DFT results

A Zn_{i} center in Si2CN4 (silicon carbodiimide nitride) (Aea2) (Δμi = 0 for all elements, relative to the elemental phases) was studied in rev-vdW-DF2 with HSE06 band edges (remark: a lower state may be missing; not checked against measurements), where its formation energy with the Fermi level at midgap equals 2.01 eV and its preferred defect charge q with the electron chemical potential at mid-gap equals 0.00 e. Within r²SCAN+rVV10, wurtzite AlN with Zn on 33.3% of the cation sites and Ta on 16.7% of the cation sites (stress-free, one quasi-random Al24Zn16Ta8N48 cell) is found to have an average Bader charge of Al of 2.50 e, an average Bader charge of Ta of 2.51 e, an average Bader charge of Zn of 1.11 e and an average Bader charge of N of -2.04 e. Within HSE06 on r²SCAN+rVV10 geometries, t-ZrO2:Sr (P42/nmc) with 3.12% Sr on the cation sublattice and 1.56% charge-compensating V_O on the O sublattice (-2% biaxial strain relative to the polar phase's (111) plane, lowest-energy orientation for this phase, one Zr31SrO63 SQS cell) (remark: not checked against measurements) is found to have a HOMO offset relative to the polar Pca2_1 film, with levels aligned at the anions of -0.08 eV and a lowest unoccupied level relative to that of the polar Pca21 film, aligned at the anions of 0.44 eV. Within scalar-relativistic ωB97M-V, an isolated neutral As–Rh atom pair (pair energy minus the sum of the isolated-atom energies, lowest state found) (remark: not checked against measurements) is found to have an interaction potential at an internuclear distance of 0.7 Å of 684.6 eV, an interaction potential at an internuclear distance of 0.8 Å of 420.2 eV, an interaction potential at an internuclear distance of 0.9 Å of 263.9 eV, an interaction potential at an internuclear distance of 1 Å of 165.8 eV, an interaction potential at an internuclear distance of 1.1 Å of 102.5 eV and an interaction potential at an internuclear distance of 1.2 Å of 62.42 eV. Within PBE0-D3(BJ), the gas-phase reaction In(dmap)3 → In(dmap)2 + dmap (dmap: 1-dimethylamino-2-propoxo) is found to have an initial-state In-O bond length for the ligand that is lost of 2.045 Å, an initial-state In-N bond length for the ligand that is lost of 2.583 Å, a summed Wiberg-Mayer bond order to the departing ligand of 0.84, a Bader charge of the leaving ligand in the reactant of -0.63 e and a De to unrelaxed fragments of 373 kJ mol⁻¹. An In atom (neighbours O at 2.05, 2.06, 2.13 and 2.14 Å; H at 1.92 Å; nearest metal Zn at 3.06 Å; 1.92 Å from the defect) at an O vacancy holding two H (charge +2; as one H on metal and a hydroxyl; the missing O was bonded to 3 In; nearest metals In at 2.1 Å, In at 2.1 Å, In at 2.3 Å, In at 3.4 Å and In at 3.6 Å) in amorphous ternary oxide containing indium and zinc in a mole ratio of 5 to 1 was studied in r²SCAN (remark: such values missed their lab check, which had only other elements; a learned potential made the glass; includes a lasting rearrangement of the glass), where its C_Q (e²qQ/h) of ¹¹⁵In equals 116 MHz and its EFG tensor asymmetry equals 0.77. Within B2GP-PLYP-D3(BJ)//ωB97X-D3(BJ), the gas-phase dissociative ionization e⁻ + TiCl(NH3) → Ti(NH3) + Cl⁺ + 2 e⁻ (remark: not checked against measurements; a ground state's spin is unsure) is found to have a reaction threshold energy from thermochemistry at 0 K of 17.65 eV. Within r²SCAN+rVV10, rhombohedrally stacked 3L-InSe in the AbbA BccB CaaC configuration (registry given bottom first, anions in caps, symmetric dual-gate FET doping, electronic T = 300 K, frozen ions, top-minus-bottom vacuum offset with both sides extrapolated to the slab center (halfway between the outermost atoms)) (remark: this method missed its lab check) is found to have an out-of-plane potential step at hole sheet concentration ps = 3×10¹³ cm⁻² of -5.0 mV, an out-of-plane potential step at hole sheet concentration ps = 1×10¹³ cm⁻² of -2.9 mV, an out-of-plane potential step at hole sheet concentration ps = 0.3×10¹³ cm⁻² of -1.9 mV, a ΔV (undoped) of -1.4 mV, an electrostatic potential difference across the stack at an electron concentration of 0.3×10¹³ cm⁻² of -3.7 mV and an electrostatic potential difference across the stack at an electron concentration of 1×10¹³ cm⁻² of -7.9 mV. the loss of one Cl atom from adsorbed SiCl3 to the Co/Si-terminated CoSi(100) surface, leaving SiCl2* and Cl* was studied in r²SCAN+rVV10//rev-vdW-DF2 (remark: not checked against measurements; the slab's lower magnetic state isn't used), where its ΔrE for separately adsorbed species equals -0.08 eV. Within ωB97M-V/C-PCM//B3LYP-D4, the wet-etch step in which HF in water breaks the Si-C bond of the SiC or SiCO model cluster Si(CH2SiH3)(OH)2-CH2SiH3 (3 more waters included explicitly, 1 mol dm⁻³ etchant, proceeds dissociatively) (remark: this method missed its lab check) is found to have a Gibbs energy change ΔG for forming the prereaction complex from the separated reactants at 25 °C of 20.5 kJ mol⁻¹, a Gibbs energy of the first transition state relative to the separated reactants (Si-C breaks and H transfer, 25 °C) of 154.8 kJ/mol, a Gibbs energy of the first intermediate relative to the separated reactants (with the bond broken and nothing in its place, 25 °C) of 115.3 kJ/mol, a Gibbs free energy of TS2 (2 H transfers) relative to the separated reactants at 25 °C of 135.5 kJ mol⁻¹, a second-intermediate free energy ΔG measured from the separate reactants at 25 °C (bond ruptured, nothing bound in its place) of 129.0 kJ mol⁻¹ and a relative free energy of the product complex (PC) at 25 °C, with the sum of the isolated reactants set to zero of -86.7 kJ mol⁻¹. the complex of CoCl with SiH3Cl produced in the gas-phase abstraction reaction between CoCl2 and SiH3 (S = 1) was studied in ωB97X-D3(BJ), where its fragment spin population of reactant 1 equals 1.96. Bis(ethylcyclopentadienyl)ruthenium adsorbed on a full inhibitor layer of thiophene (bound by thiophene → C4H4S*; 2.5 per nm²) on bare (0001) face of ruthenium (lateral cell area 1.57 nm², under 10 Pa of gas) was studied in transition-state theory on optB88-vdW//r²SCAN+rVV10 (remark: not checked against measurements; with estimated vibrations), where its log10 of the equilibrium site occupancy (fraction of sites) by the intact molecule at 250 °C, neglecting reactions equals -4.2.